First-principles data

At the r²SCAN+U level, Y₃NiAlO₇ in No. 173 shows a density ρ of 5.34 g/cm^3 and a decomposition energy (negative if stable) of 69 meV/atom.
According to r2SCAN, Yb2TaN3 in C2/c has a density ρ of 10.58 g/cm^3, a decomposition energy (negative if stable) of 153 meV/atom and an energy of cohesion of 5.86 eV per atom.
According to r2SCAN, Re₂₃OsAl₂₄Si₂₄H in No. 1 (nonmagnetic calculation) has a density ρ of 9.90 g/cm^3 and an energy of cohesion of 5.67 eV per atom.
At the r2SCAN level, Ni₅Ge in No. 67 shows a density ρ of 9.32 g/cm^3, a decomposition energy (negative if stable) of 41 meV/atom, an energy of cohesion of 4.65 eV per atom and a total DOS at the Fermi energy of 0.95 per eV per atom.
According to r2SCAN, YHf₅Zr₁₀O₂₉F in No. 1 has a density ρ of 6.99 g/cm^3, a decomposition energy (negative if stable) of 80 meV/atom and an energy of cohesion of 7.47 eV per atom.
According to r²SCAN+rVV10, 3R-InSe has a density ρ of 5.47 g/cm^3, a decomposition energy (negative if stable) of -42 meV/atom and an energy of cohesion of 3.33 eV per atom. In the lab, it shows a density of 5.59 g/cm³ (rhombohedral).
According to r²SCAN+rVV10, ordered Hg₀.₂₅Cd₀.₇₅Te in No. 38 has a density ρ of 5.96 g/cm^3, a decomposition energy (negative if stable) of 59 meV/atom and an energy of cohesion of 2.21 eV per atom.
According to PBEsol, NaHf2Nb2Ge2O in P4/nmm has a density ρ of 8.68 g/cm^3, a decomposition energy (negative if stable) of 130 meV/atom and a total DOS at the Fermi energy of 0.37 per eV per atom.
At the r2SCAN level, Co₂HfSi in No. 194 shows a density ρ of 10.51 g/cm^3, a decomposition energy (negative if stable) of 44 meV/atom, an energy of cohesion of 5.72 eV per atom and a total DOS at the Fermi energy of 0.48 per eV per atom.
At the r²SCAN+rVV10 level, Pt5Ge in P-3m1 shows a density ρ of 19.21 g/cm^3, an energy of cohesion of 5.87 eV per atom and a total DOS at the Fermi energy of 0.833 per eV per atom.
At the r²SCAN0 level, Sr₈Ca₇AuO₁₆ in No. 2 shows a density ρ of 4.83 g/cm^3 and a decomposition energy (negative if stable) of 101 meV/atom.
According to r2SCAN, Hf₄TlGaPbN₂ in No. 156 has a density ρ of 12.85 g/cm^3, a decomposition energy (negative if stable) of 181 meV/atom, an energy of cohesion of 5.63 eV per atom and a total DOS at the Fermi energy of 0.31 per eV per atom.
At the r²SCAN+D4 level, Lu6Y4Te15 in R-3c shows a density ρ of 6.44 g/cm^3 and a decomposition energy (negative if stable) of 44 meV/atom.
According to r²SCAN+U, Fe₂Mo₃O₁₂ in No. 148 has a density ρ of 3.38 g/cm^3 and a decomposition energy (negative if stable) of -11 meV/atom.
At the r²SCAN+rVV10 level, Ga₁₂SbAs₂P₉ in No. 23 shows a density ρ of 4.55 g/cm^3, a decomposition energy (negative if stable) of 19 meV/atom and an energy of cohesion of 3.68 eV per atom.
According to r2SCAN, Na2CdSiSe4 in P-421m has a density ρ of 3.68 g/cm^3, a decomposition energy (negative if stable) of 47 meV/atom and an energy of cohesion of 3.16 eV per atom.
At the r2SCAN level, Fe₂NiRu in No. 225 shows a density ρ of 9.18 g/cm^3, a decomposition energy (negative if stable) of 71 meV/atom, an energy of cohesion of 5.05 eV per atom and a total DOS at the Fermi energy of 0.51 per eV per atom.
According to r²SCAN+rVV10, CdZnSn₂As₄ in No. 82 has a density ρ of 5.61 g/cm^3, a decomposition energy (negative if stable) of 6 meV/atom and an energy of cohesion of 2.98 eV per atom.
According to r2SCAN, Cu8Ni4Fe3AlS16 in I-42m has a density ρ of 4.30 g/cm^3, a decomposition energy (negative if stable) of 22 meV/atom and an energy of cohesion of 4.08 eV per atom.
According to r2SCAN, CaYNi₄Si₄ in No. 65 has a density ρ of 5.29 g/cm^3, a decomposition energy (negative if stable) of 3 meV/atom, an energy of cohesion of 5.11 eV per atom and a total DOS at the Fermi energy of 0.55 per eV per atom.
According to r²SCAN+U, V2Si4O13 in C2 has a density ρ of 2.37 g/cm^3 and a decomposition energy (negative if stable) of 39 meV/atom.
At the r2SCAN level, CaHf₃N₄ in No. 166 shows a density ρ of 10.72 g/cm^3, a decomposition energy (negative if stable) of 12 meV/atom, an energy of cohesion of 6.90 eV per atom and a total DOS at the Fermi energy of 0.19 per eV per atom.
At the r2SCAN level, Na₂Sr(O₂)₂ in No. 122 shows a density ρ of 3.12 g/cm^3, a decomposition energy (negative if stable) of 46 meV/atom and an energy of cohesion of 3.72 eV per atom.
According to r²SCAN+rVV10, Ba2MgS3 in Pnma has a density ρ of 4.00 g/cm^3, a decomposition energy (negative if stable) of 0 meV/atom and an energy of cohesion of 4.77 eV per atom.